Calculated properties

DFT (r2SCAN) gives a random substitutional bcc W0.75V0.25 alloy at the midpoint of the (110) GSFE curve for slip vector 1/2[1-11] (before any segregation) (remark: rough) an out-of-plane expansion at the fault of 0.18 Å.
DFT (r2SCAN) predicts that random hcp Ru0.917Ti0.083 at half of a 1/3[1-100] displacement on (0001) (before any segregation) (remark: rough) has an out-of-plane expansion at the fault of 0.09 Å.
DFT (r2SCAN) predicts that the anti-phase boundary on the (110) plane in InSb [F-43m, #216] (translated along the interface relative to the ideal geometry) has an excess volume per unit fault area, ΔV/A of 0.035 Å.
DFT (r2SCAN) gives the intrinsic stacking fault on (111) in GaP [F-43m] (under 2% compressive biaxial strain in the plane) an excess volume per unit fault area, ΔV/A of 0.024 Å and a −eΔφ across the fault, going toward the cation face (φ = electrostatic potential) of -0.018 eV.
DFT (r2SCAN) gives the intrinsic (111) fault in a sphalerite-structure In0.5Ga0.5P random alloy (before any segregation) an out-of-plane expansion at the fault of 0.024 Å.
DFT (r2SCAN) predicts that the intrinsic stacking fault on (111) in Rh [Fm-3m] (under 3% tensile strain along the plane's normal, counting the work against that constant stress) (remark: rough) has an excess volume per unit fault area, ΔV/A of 0.02 Å.
DFT (r2SCAN) gives the single-layer Shockley stacking fault, (3,1) in Zhdanov's notation, in the (0001) plane of SiC [P63mc, #186] (4H polytype, Zhdanov notation read towards the Si face, free-hole concentration p = 2×10²⁰ cm⁻³) an excess volume per unit fault area, ΔV/A of 0.001 Å.
DFT (r2SCAN) gives the intrinsic stacking fault on (111) in C [Fd-3m] (with 10×10²⁰ free holes per cm³) an excess volume per unit fault area, ΔV/A of 0.056 Å.
DFT (r2SCAN) gives the anti-phase boundary on the (110) plane in InAs [F-43m, #216] (after in-plane rigid-body translation from the ideal structure, hole concentration 2×10²⁰ cm⁻³) an excess volume per unit fault area, ΔV/A of 0.032 Å.
DFT (r2SCAN) gives the T2-type planar fault (I3) lying on (0001) in Ti [P63/mmc, #194] (remark: rough) an excess volume per unit fault area, ΔV/A of 0.09 Å.
DFT (r2SCAN) gives the CTB on (111) in AlSb [F-43m, #216] (rotational twin, in-plane biaxial tension, ε = +2%) an excess volume per unit fault area, ΔV/A of 0.021 Å and a −eΔφ across the fault, going toward the cation face (φ = electrostatic potential) of 0.008 eV.
DFT (r2SCAN) predicts that the CTB on (111) in Ge [Fd-3m, #227] (n = 2×10²⁰ cm⁻³) has an excess volume per unit fault area, ΔV/A of 0.012 Å.